Computed values

crystal	space group	case	theory	remark	result
hydroxylated (001) face of anatase-phase TiO2 bearing 4.7 terminal OH groups per square nanometer	-	F atom (bonded to Ti of the surface; one of 2 alike) of reacted XeF2 (split into Xe (with no bond to the surface) and 2 × F (on Ti)), areal coverage of 0.78 per square nanometer	r2SCAN+rVV10	the real surface's full reconstruction is left out; other products may be lower	bond length F-Ti (to the surface) 1.77 Å; height above the adsorbate-free surface's top heavy atom 0.3 Å
a-InGaZnO (In:Ga:Zn = 4:1:1)	-	In atom (bonded to 6 O; 2.67 Å from the defect) at interstitial H (charge -1; as a hydroxyl; nearest metals In at 2.5 Å, In at 2.7 Å, In at 2.8 Å, In at 3.2 Å and In at 3.3 Å)	DFT-r2SCAN	such values missed their lab check, which had only other elements; a learned potential made the glass; metals trap two of the electrons, and in HSE06 such forms are almost never as stable as charge +1; includes a lasting rearrangement of the glass	quadrupole coupling C_Q of ¹¹⁵In 101 MHz; field-gradient asymmetry η 0.73
amorphous GaZnO_x (Ga/Zn = 2/1)	-	O atom (bonded to 2 Ga and 1 Zn; 3.65 Å from the defect) at interstitial H (charge +1; as a hydroxyl; nearest metals Ga at 2.3 Å, Ga at 2.4 Å, Ga at 2.6 Å, Zn at 2.6 Å and Zn at 3.0 Å)	DFT-r2SCAN	not checked against measurements; a learned potential made the glass; without the cell's charged background, about 0.2 eV higher per unit of positive charge; with the core hole its sign may differ	initial-state O 1s binding-energy shift (relative to its element's mean in the defect-free film) -0.19 eV; initial-state O 1s binding-energy shift (relative to the same atom without the defect) -0.03 eV
dissociation of adsorbed RhH(CO)4 into adsorbed Rh(CO)4 and H on O-precovered Rh(111) (7.9 O atoms per nm²)	-	surface cell area 1.01 nm²	harmonic transition-state theory on rev-vdW-DF2	this method missed its lab check on clean surfaces' barriers; the layer rearranges into a higher form than its reference, and a lower one may exist; the search may have missed a lower arrangement of the layer; the saddle is mainly another motion than the bond's breaking; may be too fast, as any rise to the separated fragments isn't counted	log10 of the reaction probability per collision from the gas (300 °C, if the layer doesn't block it) 0.0
the reaction AlBr2* → AlBr* + Br* on W(110)	-	-	rev-vdW-DF2	-	Al-Br distance in the transition state (breaking bond) 3.41 Å; net Bader charge on the adsorbate in the transition state -0.02 e
zircon (ZrSiO4)	-	Li_Zr	DD-RSH-CAM	-	distance from the Li atom to its nearest neighbour, O (charge +3) 1.75 Å; displacement of the Li atom from the lattice site (charge +3) 0.75 Å; distance from the Li atom to its nearest neighbour, O (charge +2) 1.79 Å; displacement of the Li atom from the lattice site (charge +2) 0.71 Å; distance from the Li atom to its nearest neighbour, O (charge +1) 1.81 Å; displacement of the Li atom from the lattice site (charge +1) 0.79 Å
amorphous GaZnO_x (Ga/Zn = 5/1)	-	Ga atom (bonded to 4 O; 3.89 Å from the defect) at an O vacancy holding one H (charge +1; as H on metal; the missing O was bonded to 3 Ga; nearest metals Ga at 1.7 Å, Ga at 2.7 Å, Ga at 2.8 Å, Ga at 3.1 Å and Ga at 3.4 Å)	DFT-r2SCAN	such values missed their lab check; a learned potential made the glass	quadrupole coupling C_Q of ⁷¹Ga -17.5 MHz; field-gradient asymmetry η 0.16
rhombohedral perovskite LaAlO3	-	V_O, spin state with total moment 1 μB for defect charge +1 and 0 μB for defect charge 0	DFT-HSE06	-	mass-weighted displacement ΔQ between the charge states (+1/0) 2.02 amu^½ Å; largest displacement of an atom between the charge states (+1/0) 0.10 Å
second transition state of Si-O bond breaking during aqueous etching of SiO2 with H3PO4 (modeled by the Si(OH)3-OSi(OH)3 cluster)	-	1 further explicit water, etchant at 1 mol/L, associative path; at this point: 2 H transfers	ωB97M-V/SMD//B3LYP-D4	-	Si-O Wiberg bond order (bond to the leaving group) 0.44; intrinsic atomic orbital charge on the central Si 1.87 e; intrinsic atomic orbital charge on the leaving O -0.94 e
SiH2Cl2* → SiH2Cl* + Cl* on Co/Si-terminated CoSi(100) with 2.6 acac per nm²	-	1.56 nm² cell, acac: acetylacetonate	RPBE//rev-vdW-DF2	the barrier may be too low, as DFT didn't follow the whole path	reverse activation barrier from the separately adsorbed products 1.52 eV; energy of the transition state relative to the gas-phase reactant 1.69 eV
baddeleyite (ZrO2)	-	Ta_Zr, charge 0, spin 1/2, about C1 symmetry, nucleus: Zr with 7 O at 2.05 to 2.28 Å, 3.44 Å from the atom with the most spin	DD-PBE0 on HSE06 geometries	hardly checked against measurements for such a metal; the isotropic part lacks core polarization	axial ⁹¹Zr hyperfine coupling b (A∥ = a + 2b) 0.67 MHz
Ni	Fm-3m	in tension along [100], other stresses relaxed	DFT-PBEsol	past the first instability in PBEsol	transverse strain (along [010], at 30% tensile strain) -5.9 %; transverse strain (along [010], at 32.5% tensile strain) -6.2 %; transverse strain (along [010], at 35% tensile strain) -6.3 %; transverse strain (along [010], at 37.5% tensile strain) -6.5 %; transverse strain (along [010], at 40% tensile strain) -6.7 %; transverse strain (along [010], at 42.5% tensile strain) -6.9 %